| Compound | Symmetry | Case | Functional | Remark | Result |
|---|---|---|---|---|---|
| β-Si3N4 | P6_3/m | hydrogen interstitial (H(i)), net spin 0 μB at charge +1 and 1 μB at charge 0, in a metastable form at charge +1 | DD-r2SCAN | a lower electronic state was found; one charge is never the lowest (negative U); from an extrapolated curve; such values missed their lab check | energy released on relaxing charge state 0 from the equilibrium geometry of charge state +1 to its own 2.78 eV |
| InGaZnO4 | P2/m | zinc vacancy (V(Zn)), with its cations ordered, net spin 1 μB at charge +1 and 0 μB at charge 0 | HISS | one charge is never the lowest (negative U); such values missed their lab check | energy released on relaxing charge state +1 from the equilibrium geometry of charge state 0 to its own 1.56 eV; Huang–Rhys factor in charge state +1, starting from the geometry of charge state 0 43; accepting-mode phonon energy ħΩ for charge state +1, along the +1/0 configuration coordinate 33 meV; energy released on relaxing charge state 0 from the equilibrium geometry of charge state +1 to its own 1.73 eV; Huang–Rhys factor in charge state 0, starting from the geometry of charge state +1 44; accepting-mode phonon energy ħΩ for charge state 0, along the +1/0 configuration coordinate 36 meV |
| α-Al2O3 | - | substitutional iridium on the aluminum site (Ir(Al)), net spin 3 μB at charge +3 and 2 μB at charge +2 | HISS | such values missed their lab check | energy released on relaxing charge state +3 from the equilibrium geometry of charge state +2 to its own 1.04 eV; Huang–Rhys factor in charge state +3, starting from the geometry of charge state +2 13; accepting-mode phonon energy ħΩ for charge state +3, along the +3/+2 configuration coordinate 70 meV; energy released on relaxing charge state +2 from the equilibrium geometry of charge state +3 to its own 1.07 eV; Huang–Rhys factor in charge state +2, starting from the geometry of charge state +3 13; accepting-mode phonon energy ħΩ for charge state +2, along the +3/+2 configuration coordinate 71 meV |
| Ge-I | - | fluorine interstitial complexed with a single vacancy (F(i)–V(Ge)), net spin 0 μB at charge +1 and 1 μB at charge 0 | HISS | such values missed their lab check | energy released on relaxing charge state +1 from the equilibrium geometry of charge state 0 to its own 0.20 eV; Huang–Rhys factor in charge state +1, starting from the geometry of charge state 0 17; accepting-mode phonon energy ħΩ for charge state +1, along the +1/0 configuration coordinate 12 meV; energy released on relaxing charge state 0 from the equilibrium geometry of charge state +1 to its own 0.15 eV; Huang–Rhys factor in charge state 0, starting from the geometry of charge state +1 13; accepting-mode phonon energy ħΩ for charge state 0, along the +1/0 configuration coordinate 11 meV |
| monoclinic HfO2 | - | hydrogen interstitial complexed with substitutional strontium on the hafnium site (H(i)–Sr(Hf)), net spin 1 μB at charge 0 and 0 μB at charge -1 | hybrid DFT (HSE06) | one charge is never the lowest (negative U); from an extrapolated curve; such values missed their lab check | energy released on relaxing charge state 0 from the equilibrium geometry of charge state -1 to its own 1.26 eV; Huang–Rhys factor in charge state 0, starting from the geometry of charge state -1 39 |
| wurtzite ZnO | P63mc | Li on Zn's site, net spin 1 μB at charge 0 and 0 μB at charge -1 | hybrid DFT (HSE06) | this level is far from its measurements; from an extrapolated curve; such values missed their lab check | energy released on relaxing charge state 0 from the equilibrium geometry of charge state -1 to its own 0.44 eV; Huang–Rhys factor in charge state 0, starting from the geometry of charge state -1 14 |
| wurtzite AlN | - | substitutional silicon on the nitrogen site (Si(N)), net spin 3 μB at charge +2 and 2 μB at charge +1 | hybrid DFT (HSE06) | the spin is unsure; such values missed their lab check | energy released on relaxing charge state +2 from the equilibrium geometry of charge state +1 to its own 0.71 eV; Huang–Rhys factor in charge state +2, starting from the geometry of charge state +1 13; accepting-mode phonon energy ħΩ for charge state +2, along the +2/+1 configuration coordinate 45 meV; energy released on relaxing charge state +1 from the equilibrium geometry of charge state +2 to its own 0.75 eV; Huang–Rhys factor in charge state +1, starting from the geometry of charge state +2 14; accepting-mode phonon energy ħΩ for charge state +1, along the +2/+1 configuration coordinate 46 meV |
| 4H-SiC | P63mc | interstitial Ir, net spin 0 μB at charge +3 and 1 μB at charge +2 | DD-r2SCAN | one charge is never the lowest (negative U); such values missed their lab check | energy released on relaxing charge state +3 from the equilibrium geometry of charge state +2 to its own 0.55 eV; Huang–Rhys factor in charge state +3, starting from the geometry of charge state +2 9.9; accepting-mode phonon energy ħΩ for charge state +3, along the +3/+2 configuration coordinate 50 meV; energy released on relaxing charge state +2 from the equilibrium geometry of charge state +3 to its own 0.40 eV; Huang–Rhys factor in charge state +2, starting from the geometry of charge state +3 8.3; accepting-mode phonon energy ħΩ for charge state +2, along the +3/+2 configuration coordinate 41 meV |